When monoclinic GaTe (uniaxially strained by +4.5% along [010]) is calculated with r²SCAN+D3(BJ), the strain energy per atom is 11.72 meV per atom and the axial stress under uniaxial loading (tensile positive) is 2.632 GPa.